Calculated properties

r²SCAN+rVV10 gives polar orthorhombic (Pca21) ZrO₂ with In on 6.25% of the cation sites and compensating vacancies on 1.56% of the O sites ((001) film at -2% biaxial strain, one quasi-random Zr30In2O63 cell) a mean atomic charge of In from Bader analysis of 2.01 e, a mean atomic charge of Zr from Bader analysis of 2.68 e and a mean atomic charge of O from Bader analysis of -1.34 e.